Computed values

Task: estimate the r2SCAN+U result for Ba2CoMoO6 (Fm-3m).
Answer: number of electrons in occupied 2p states per O atom 5.1 and centroid of the occupied O 2p PDOS (E_VBM = 0) -2.49 eV

Task: estimate the r2SCAN result for CrRh2Pd (R-3m).
Answer: formation energy per atom -0.08 eV/atom

Q: What does r2SCAN give for LaGdNi₄In₂ intermetallic (Pmm2)?
A: The nearest-neighbour spacing d(Ni–Ni) is 2.51 Å, the NN Ni–In separation is 2.60 Å, the NN La–Ni separation is 2.67 Å and the NN Gd–Ni separation is 2.68 Å.

Task: estimate the r2SCAN+rVV10 result for BaSn4Te5 (Immm).
Answer: theoretical density 6.07 g/cc

Q: What does r2SCAN give for MnCu₄Zn₇ intermetallic (P1̄)?
A: The N_3d(EF) of Mn in states/(eV·Mn atom) is 0.55, the N_3d(EF) of Cu in states/(eV·Cu atom) is 0.072 and the N_3d(EF) of Zn in states/(eV·Zn atom) is 0.007.

Task: estimate the r2SCAN result for calcium platinum antimonide (Ca₈Pt₂Sb) (C2/m).
Answer: electric field gradient Vzz at Sb 15.1 ×10²¹ V/m², asymmetry parameter η of the Sb EFG tensor 0.63, absolute value of eQV_zz/h at the antimony nucleus 198 MHz and highest Sb NQR frequency 55.6 MHz

Task: estimate the r2SCAN result for Zr₂Zn₁₆Ga intermetallic (R3m).
Answer: free-carrier plasma frequency 3.85 eV, square root of the mean-square Fermi velocity 6.12 ×10⁵ m/s, ρλ 21.2 ×10⁻¹⁶ Ω m², lowest plasma frequency ωp 3.73 eV, plasma frequency along the direction where it is highest 4.09 eV and electrical resistivity times electron mean free path (ρ·λ) for transport along the best axis 19.7 ×10⁻¹⁶ Ω m²

Q: What does r2SCAN+rVV10 give for CsAgH₂Cl₄ (I222)?
A: The splitting of the top two valence bands is 0.49 eV.

Q: What does HSE06 give for barium manganese niobium oxide (Ba₂MnNbO₆) (I4/mmm)?
A: The computed bandgap is 2.47 eV.

Q: What does r2SCAN+rVV10 give for rubidium thallium bromide (RbTl₂Br₃) (Immm)?
A: The electron effective mass me* along the b direction is 0.45 m_e, the electron effective mass along a is 0.46 m_e and the conduction-band effective mass along c is 11 m_e.

Q: What does r2SCAN+U+rVV10 give for CsGeVI6 (C2)?
A: The effective hole mass along a direction 2° from the a axis is 1.1 m_e, the mh* (∥ b) is 1.8 m_e and the hole effective mass at 2 degrees from the direction perpendicular to the ab plane is 9.1 m_e.

Task: estimate the r2SCAN result for the 99Ru Mössbauer effect in La₃Ru₂Ga₄ intermetallic (C2/m).
Answer: Ru isomer shift relative to Ru metal -0.31 mm/s, quadrupole coupling eQV_zz at the Ru site -0.44 mm/s, electric field gradient Vzz at Ru -5.65 ×10²¹ V/m² and asymmetry parameter η of the Ru EFG tensor 0.57

Q: What does r2SCAN+rVV10 give for rubidium gold oxide (Rb₅Au₃O₂) (Pbam)?
A: The NN Au–O separation is 2.01 Å, the NN Rb–O separation is 2.68 Å and the NN Rb–Au separation is 3.41 Å.

Q: What does r2SCAN shifted to the HSE06 gap give for cadmium zinc oxide (CdZn₂O₃) (Cc)?
A: The computed blueshift of the absorption onset from the bandgap is 0.01 eV, the photon energy at which the direct absorption coefficient reaches 10 μm⁻¹ is 2.25 eV, the α_dir(589 nm) is 8.9 per μm and the maximum theoretical PV efficiency for a 0.5-micrometer-thick absorber (direct absorption only) is 28.2 %.

Task: estimate the r2SCAN result for MgIrSn intermetallic (Pnma).
Answer: unscreened intraband plasma energy 3.72 eV, smallest eigenvalue of the unscreened plasma frequency tensor 2.63 eV, lowest plasmon excitation energy 16.59 eV, solar-weighted absorptance of an optically thick sample 50 %, visible transmittance T_vis at a film thickness of 10 nm 35 % and width of the hyperbolic frequency range 0.00 eV

Task: estimate the r2SCAN result for LaMg₁₁Rh intermetallic (C2/m).
Answer: elastic constant C44 44.2 GPa, elastic constant C55 29.2 GPa, elastic constant C66 15.7 GPa, elastic constant C15 3.2 GPa, elastic constant C25 -5.1 GPa and elastic constant C35 -0.1 GPa